Computed values

amorphous phase of TiSi$_{2}$O$_{6}$, one HCl molecule, at one cell's bottleneck, in a ring of 2 Ti, 4 Si and 6 O atoms, centred 1.8 Å from the nearest atom of the undisturbed glass, closest contact H to O 2.14 Å, at the transition state | r²SCAN+rVV10 (remark: a learned potential made the glass; for the intact gas, which may also react with the glass) | highest harmonic eigenfrequency of the guest with the glass immobilised: 2910 cm⁻¹ | 2nd highest harmonic normal-mode frequency of the gas species with the glass network fixed: 400 cm⁻¹ | 3rd highest harmonic normal-mode frequency of the gas species with the glass network fixed: 360 cm⁻¹ | 4th highest harmonic vibrational wavenumber of the guest in the rigid glass: 240 cm⁻¹ | 5th highest harmonic vibrational wavenumber of the guest in the rigid glass: 190 cm⁻¹
amorphous phase of GeSe$_{2}$, one CO2 molecule, at one cell's bottleneck, centred 2.13 Å from the nearest atom of the undisturbed glass, closest contact O to Se 2.97 Å, at the transition state | r²SCAN+rVV10 (remark: a learned potential made the glass) | highest harmonic eigenfrequency of the guest with the glass immobilised: 2390 cm⁻¹ | 2nd highest harmonic normal-mode frequency of the gas species with the glass network fixed: 1340 cm⁻¹ | 3rd highest harmonic normal-mode frequency of the gas species with the glass network fixed: 610 cm⁻¹ | 4th highest harmonic vibrational wavenumber of the guest in the rigid glass: 580 cm⁻¹ | 5th highest harmonic vibrational wavenumber of the guest in the rigid glass: 190 cm⁻¹ | 6th highest harmonic vibrational wavenumber of the guest in the rigid glass: 130 cm⁻¹
amorphous phase of Hf$_{2}$Si$_{2}$O$_{5}$N$_{2}$, one H2O molecule, at one cell's lowest site, centred 2.15 Å from the nearest atom of the undisturbed glass, closest contact H to O 1.29 Å, at rest | r²SCAN+rVV10 (remark: a learned potential made the glass; for the intact gas, which may also react with the glass) | highest harmonic eigenfrequency of the guest with the glass immobilised: 3260 cm⁻¹ | 2nd highest harmonic normal-mode frequency of the gas species with the glass network fixed: 1980 cm⁻¹ | 3rd highest harmonic normal-mode frequency of the gas species with the glass network fixed: 1590 cm⁻¹ | 4th highest harmonic vibrational wavenumber of the guest in the rigid glass: 1130 cm⁻¹ | 5th highest harmonic vibrational wavenumber of the guest in the rigid glass: 960 cm⁻¹ | 6th highest harmonic vibrational wavenumber of the guest in the rigid glass: 680 cm⁻¹
amorphous GeS2, one H2O molecule, at one cell's bottleneck, centred 2.45 Å from the nearest atom of the undisturbed glass, closest contact H to S 2.22 Å, at the transition state | r²SCAN+rVV10 (remark: a learned potential made the glass) | highest harmonic eigenfrequency of the guest with the glass immobilised: 3730 cm⁻¹ | 2nd highest harmonic normal-mode frequency of the gas species with the glass network fixed: 3570 cm⁻¹ | 3rd highest harmonic normal-mode frequency of the gas species with the glass network fixed: 1590 cm⁻¹ | 4th highest harmonic vibrational wavenumber of the guest in the rigid glass: 490 cm⁻¹ | 5th highest harmonic vibrational wavenumber of the guest in the rigid glass: 390 cm⁻¹ | 6th highest harmonic vibrational wavenumber of the guest in the rigid glass: 340 cm⁻¹
amorphous phase of Zr$_{2}$Al$_{2}$O$_{7}$, one N2 molecule, at one cell's bottleneck, in a ring of 3 Al, 2 Zr and 5 O atoms, centred 0.52 Å from the nearest atom of the undisturbed glass, closest contact N to O 2.16 Å, at the transition state | r²SCAN+rVV10 (remark: a learned potential made the glass; bonds of the glass change; for the intact gas, which may also react with the glass) | highest harmonic eigenfrequency of the guest with the glass immobilised: 2250 cm⁻¹ | 2nd highest harmonic normal-mode frequency of the gas species with the glass network fixed: 510 cm⁻¹ | 3rd highest harmonic normal-mode frequency of the gas species with the glass network fixed: 460 cm⁻¹ | 4th highest harmonic vibrational wavenumber of the guest in the rigid glass: 230 cm⁻¹ | 5th highest harmonic vibrational wavenumber of the guest in the rigid glass: 150 cm⁻¹
low-density SiO$_{2}$ glass, one NO molecule, at one cell's lowest site, centred 3.17 Å from the nearest atom of the undisturbed glass, closest contact N to O 2.97 Å, at rest | r²SCAN+rVV10 (remark: the glass is a bond-switching model; the search can miss sites where the gas takes an electron or reacts) | highest harmonic eigenfrequency of the guest with the glass immobilised: 2000 cm⁻¹ | 2nd highest harmonic normal-mode frequency of the gas species with the glass network fixed: 110 cm⁻¹ | 3rd highest harmonic normal-mode frequency of the gas species with the glass network fixed: 70 cm⁻¹ | 4th highest harmonic vibrational wavenumber of the guest in the rigid glass: 60 cm⁻¹ | 5th highest harmonic vibrational wavenumber of the guest in the rigid glass: 40 cm⁻¹
amorphous phase of CaMgSi$_{2}$O$_{6}$, one triplet O2 molecule, at one cell's lowest site, centred 2.03 Å from the nearest atom of the undisturbed glass, closest contact O to O 2.62 Å, at rest | r²SCAN+rVV10 (remark: a learned potential made the glass; bonds of the glass change; the search can miss sites where the gas takes an electron or reacts) | highest harmonic eigenfrequency of the guest with the glass immobilised: 1580 cm⁻¹ | 2nd highest harmonic normal-mode frequency of the gas species with the glass network fixed: 210 cm⁻¹ | 3rd highest harmonic normal-mode frequency of the gas species with the glass network fixed: 180 cm⁻¹ | 4th highest harmonic vibrational wavenumber of the guest in the rigid glass: 170 cm⁻¹ | 5th highest harmonic vibrational wavenumber of the guest in the rigid glass: 160 cm⁻¹ | 6th highest harmonic vibrational wavenumber of the guest in the rigid glass: 70 cm⁻¹
amorphous phase of Y$_{2}$Si$_{2}$O$_{7}$, one H2 molecule, at one cell's lowest site, centred 2.49 Å from the nearest atom of the undisturbed glass, closest contact H to O 2.18 Å, at rest | r²SCAN+rVV10 (remark: a learned potential made the glass) | highest harmonic eigenfrequency of the guest with the glass immobilised: 4250 cm⁻¹ | 2nd highest harmonic normal-mode frequency of the gas species with the glass network fixed: 490 cm⁻¹ | 3rd highest harmonic normal-mode frequency of the gas species with the glass network fixed: 430 cm⁻¹ | 4th highest harmonic vibrational wavenumber of the guest in the rigid glass: 420 cm⁻¹ | 5th highest harmonic vibrational wavenumber of the guest in the rigid glass: 340 cm⁻¹ | 6th highest harmonic vibrational wavenumber of the guest in the rigid glass: 160 cm⁻¹